Computed values

r²SCAN+rVV10 gives a bilayer of boron phosphide on WSSe (Se-W-S from the bottom) in AbA Ab stacking (sites lettered from the bottom, anions in capitals, strained to a common lattice) (remark: not checked against measurements) an energy referenced to the AbA Bc stacking configuration of 45.56 meV per unit cell, a vertical separation between the closest atomic planes of neighboring layers of 3.711 Å and a Δφ (electrostatic potential in vacuum, above minus below) of -665.5 mV.